Simulation summary

r²SCAN+rVV10 predicts that a self-trapped electron polaron in CuAlSnSe4 (space group I-4) (remark: no self-trapped carrier was found) has a self-trapping energy of 0.00 eV.

r²SCAN predicts that a self-trapped electron polaron in Ag2InGaS4 (space group I-4) (remark: no self-trapped carrier was found) has a self-trapping energy of 0.00 eV.

r²SCAN gives a self-trapped electron polaron in α-NdB3O6 a self-trapping energy of 1.26 eV, a level position below the CBM of 4.06 eV and a lattice distortion energy of 2.80 eV.

r²SCAN+rVV10 gives hole self-trapping in Cs2TeI6 (space group Fm-3m) a self-trapping energy of 0.07 eV, a level energy relative to the VBM (E − E_VBM) of 0.60 eV and a lattice distortion energy of 0.53 eV.

r²SCAN+rVV10 gives a self-trapped electron polaron in SbPS4 (space group P-1) a self-trapping energy of 0.27 eV, a level position below the CBM of 1.15 eV, a lattice distortion energy of 0.88 eV and a hopping barrier of 0.23 eV.

r²SCAN gives a self-trapped electron polaron in rutile GeO2 (space group P4_2/mnm) (remark: no self-trapped carrier was found) a self-trapping energy of 0.00 eV.

r²SCAN predicts that hole self-trapping in KB21H18 (space group C2) has a self-trapping energy of 0.53 eV, a level energy relative to the VBM (E − E_VBM) of 1.26 eV and a lattice distortion energy of 0.73 eV.

r²SCAN+rVV10 gives a self-trapped electron polaron in SbAsTeSe2 (space group R3m) (remark: no self-trapped carrier was found) a self-trapping energy of 0.00 eV.

r²SCAN gives hole self-trapping in RbIn5S8 (space group C2/m) a self-trapping energy of 0.22 eV, a level energy relative to the VBM (E − E_VBM) of 1.04 eV, a lattice distortion energy of 0.82 eV and a hopping barrier of 0.10 eV.

r²SCAN gives hole self-trapping in LuTaO4 (space group I4_1/a) a self-trapping energy of 0.45 eV, a level energy relative to the VBM (E − E_VBM) of 1.69 eV, a lattice distortion energy of 1.24 eV and a hopping barrier of 0.12 eV.

r²SCAN predicts that hole self-trapping in Mg3BiN (space group Pm-3m) (remark: no self-trapped carrier was found) has a self-trapping energy of 0.00 eV.

r²SCAN predicts that a self-trapped electron polaron in monoclinic Bi4Ti3O12 has a self-trapping energy of 0.25 eV, a level position below the CBM of 0.74 eV and a lattice distortion energy of 0.49 eV.

r²SCAN gives a self-trapped electron polaron in Sr3O(CO4) (space group I4/mcm) a self-trapping energy of 0.38 eV, a level position below the CBM of 1.20 eV, a lattice distortion energy of 0.82 eV and a hopping barrier of 0.05 eV.

r²SCAN predicts that a self-trapped hole in NaGaO2 (space group Pna21) has a self-trapping energy of 0.68 eV, a level energy relative to the VBM (E − E_VBM) of 1.86 eV and a lattice distortion energy of 1.18 eV.

r²SCAN+rVV10 gives a self-trapped electron polaron in perovskite BaZrS3 (remark: no self-trapped carrier was found) a self-trapping energy of 0.00 eV.

r²SCAN gives hole self-trapping in ZnSnP14 (space group Pnma) (remark: no self-trapped carrier was found) a self-trapping energy of 0.00 eV.

r²SCAN gives hole self-trapping in alpha-GaAsO4 a self-trapping energy of 0.88 eV, a level energy relative to the VBM (E − E_VBM) of 2.21 eV, a lattice distortion energy of 1.33 eV and a hopping barrier of 0.43 eV.

r²SCAN gives a self-trapped electron polaron in NdBi2O4I (space group P4/mmm) (remark: no self-trapped carrier was found) a self-trapping energy of 0.00 eV.

r²SCAN predicts that a self-trapped hole in GaAlN2 (space group Pmc21) (remark: no self-trapped carrier was found) has a self-trapping energy of 0.00 eV.

r²SCAN predicts that a self-trapped electron polaron in Sr3Co(CN)3 (space group P6_3/m) (remark: no self-trapped carrier was found) has a self-trapping energy of 0.00 eV.

r²SCAN gives a self-trapped electron polaron in AgBiS2 (space group R-3m) (remark: no self-trapped carrier was found) a self-trapping energy of 0.00 eV.

r²SCAN+rVV10 gives hole self-trapping in CuC2N3 (space group Cmcm) (remark: no self-trapped carrier was found) a self-trapping energy of 0.00 eV.

r²SCAN+rVV10 gives a self-trapped electron polaron in AsP5 (space group Cm) (remark: no self-trapped carrier was found) a self-trapping energy of 0.00 eV.

r²SCAN+rVV10 gives hole self-trapping in C4H6N8S2 (space group P2_1/c) a self-trapping energy of 0.33 eV, a level energy relative to the VBM (E − E_VBM) of 0.68 eV, a lattice distortion energy of 0.35 eV and a hopping barrier of 0.07 eV.

r²SCAN predicts that hole self-trapping in SrLaMgTaO6 (space group Pc) has a self-trapping energy of 0.72 eV, a level energy relative to the VBM (E − E_VBM) of 1.86 eV and a lattice distortion energy of 1.14 eV.

r²SCAN predicts that a self-trapped hole in ilmenite-type ZnTiO3 (space group R-3) has a self-trapping energy of 0.26 eV, a level energy relative to the VBM (E − E_VBM) of 0.93 eV, a lattice distortion energy of 0.67 eV and a hopping barrier of 0.07 eV.

r²SCAN gives a self-trapped electron polaron in wurtzite ZnS (remark: no self-trapped carrier was found) a self-trapping energy of 0.00 eV.

r²SCAN gives a self-trapped electron in BiAsO4 (space group P21/c) a self-trapping energy of 0.97 eV, a level position below the CBM of 3.29 eV, a lattice distortion energy of 2.32 eV and a hopping barrier of 0.97 eV.

r²SCAN+rVV10 predicts that a self-trapped electron polaron in CuAu-I-type GaSb0.5As0.5 (remark: no self-trapped carrier was found) has a self-trapping energy of 0.00 eV.

r²SCAN gives hole self-trapping in wurtzite BeTe (remark: no self-trapped carrier was found) a self-trapping energy of 0.00 eV.

r²SCAN gives hole self-trapping in Sr4RhTaO8 (space group Cmmm) a self-trapping energy of 0.44 eV, a level energy relative to the VBM (E − E_VBM) of 1.13 eV, a lattice distortion energy of 0.69 eV and a hopping barrier of 0.23 eV.

r²SCAN predicts that hole self-trapping in Cu2ZnSnSeS3 (space group P1) (remark: no self-trapped carrier was found) has a self-trapping energy of 0.00 eV.